Calculated properties

formula & system & method & remark & lower limit of log10 of the uptake rate on TiN(100) over that on SiO2 (150 °C) & lower limit of log10 of the uptake rate on TiN(100) over that on SiO2 (250 °C) & lower limit of log10 of the uptake rate on TiN(100) over that on SiO2 (350 °C) & upper limit of log10 of the uptake rate on TiN(100) over that on SiO2 (150 °C) & upper limit of log10 of the uptake rate on TiN(100) over that on SiO2 (250 °C) & upper limit of log10 of the uptake rate on TiN(100) over that on SiO2 (350 °C) \\
\hline
TiN(100) (bare) versus OH-terminated a-SiO₂ at 4.1 per nm² & initial uptake of tricarbonyl(trimethylenemethane)ruthenium after the inhibitor hexafluoroacetylacetone (enol) (100 Pa; a layer with a one-molecule gap in each cell wherever it stays), precursor partial pressure 10 Pa & transition-state theory on optB88-vdW//r2SCAN+rVV10 (no better than guessing on published processes) & r2SCAN+rVV10 missed its lab check on sticking probabilities; first steps on ideal surfaces, not a film's selectivity; one patch of a glass that a learned potential made; the limits are for a further step that takes 1 s or no time; the reference surface relaxed to a lower form; the slab has a lower form; this approach missed its lab check on selectivity; uptake on TiN(100) is rough & -17.3 & -16.4 & -15.7 & -10.0 & -6.1 & -3.2 \\